| formula | system | method | remark | result |
|---|---|---|---|---|
| the gas-phase dissociative electron attachment e⁻ + HfBr3 → HfBr2⁻ + Br | - | ωB97M-V//ωB97X-D3(BJ) | not checked against measurements | thermochemical threshold energy at 0 K 2.93 eV |
| the gas-phase dissociative electron attachment e⁻ + TeH(vinyl) → TeH⁻ + C2H3 | - | ωB97M-V//ωB97X-D3(BJ) | not checked against measurements | thermochemical threshold energy at 0 K 0.58 eV |
| ZrO2 in the tetragonal P42/nmc structure with Sc replacing 18.8% of the cations, charge-balanced by vacancies on 4.69% of the O sites | stress-free, one quasi-random Zr26Sc6O61 cell | HSE | not checked against measurements | computed band gap (counting any defect levels) 5.56 eV |
| gas-phase reaction SnH3(iBu) → SnH4 + Me2C=CH2 | - | ωB97M-V//PBE0-D3(BJ) | not checked against measurements | reaction enthalpy at 298 K 84.8 kJ/mol; Gibbs energy of reaction at 298 K and 1 bar 45 kJ/mol; Gibbs energy of reaction at 500 K and 1 bar 16 kJ/mol; Gibbs energy of reaction at 700 K and 1 bar -12 kJ/mol |